TlCaTiNbO₆ (space group R3, No. 146) by r²SCAN => cell volume per atom 13 A^3/atom